Simulation summary

r²SCAN-L gives Ti6GaSi in P-6m2 a density of states within about 0.4 eV of the Fermi level of 0.960 states/eV per atom.
DFT (PBEsol) predicts that ZnAgY4(110) in P4/mmm, no. 123 (12.5 Å thick) has a work function of 3.13 eV.
DFT (PBEsol) gives C substituting for N (5-fold site) in NbCa2N3 in Cmc21, no. 36 (8.33% C doping) a net spin moment of the cell of 1 μB and a largest spin moment on one atom of 0.421 μB.
DFT (r2SCAN) predicts that I substituting for Te in HfTeH2 in R3m (1 in 16) (remark: doubtful) has a substitution energy of 0.91 eV.
DFT (r2SCAN) gives a neutral Ca interstitial in Al4Mg8Ca in C2/m, no. 12 (calculated in a cell of 26 atoms) a density of states within about 0.4 eV of the Fermi level of 0.408 states/eV per atom.
DFT (PBEsol) gives Cd substituting for Bi in InBiCu2Se4 in I-42m, no. 121 (sublattice concentration 1/4) a substitution energy of -0.87 eV.
DFT (r2SCAN) gives a neutral Te interstitial in ordered ZnS0.2Se0.6Te0.2 in Cm, no. 8 (calculated in a cell of 30 atoms) a largest shift of a host atom of 1.320 Å.
DFT (LDA) predicts that a neutral vacant I site in Ca2NI in P63/mmc, no. 194 (calculated in a cell of 32 atoms) (remark: doubtful) has a net spin moment of the cell of 0.000 μB and a largest spin moment on one atom of 0.000 μB.
DFT (PBEsol) predicts that In4GaTe5 in Immm has a shear modulus (Hill average) of 18.67 GPa, a Young's modulus (Hill average) of 49.70 GPa, a Poisson's ratio (Hill average) of 0.331, a longitudinal speed of sound in a polycrystal of 3.288 km/s, a transverse speed of sound in a polycrystal of 1.651 km/s and an elastic Debye temperature of 180.9 K.
r²SCAN-L predicts that a neutral Sr-on-Ba antisite defect in ZnSrBaAs2 in Cmc21, no. 36 (calculated in a cell of 30 atoms) has a theoretical widest gap near the Fermi level of 0.666 eV and a theoretical gap between filled and empty levels of 0.666 eV.
DFT (r2SCAN) gives Fe4ULiP4 in Cmmm, no. 65 a bulk modulus of 176 GPa.
MVS gives Ni3Si4(11-20) in R-3m, no. 166 (9.0 Å thick) a density of states within about 0.2 eV of the Fermi level of 0.346 states/eV per atom.
DFT (LDA) gives SnCdTe2 in P4/mmm, no. 123 (remark: doubtful) an energy of mixing from SnTe and CdTe in the Fm-3m structure of -3.036 meV/atom.
hybrid DFT (HSE06) gives HgLiKF6(11-20) in P312, no. 149 (8.1 Å thick) (remark: doubtful: the cells may differ in a second way, such as a distortion that only some of them made, so their differences needn't come from the stated change) a theoretical band gap of 0.69 eV.
hybrid DFT (HSE06) predicts that NbTi3C2N2(11-20) in R3m, no. 160 (6.1 Å thick) has a density of states within about 0.2 eV of the Fermi level of 0.342 states/eV per atom.
DFT (r2SCAN) predicts that CaF2-type iron disilicide(110) (9.4 Å thick) has a mean distance to the nearest neighbour of 2.289 Å, a distance between the film's outermost nuclei of 7.711 Å and a shortest distance between two atoms of 2.246 Å.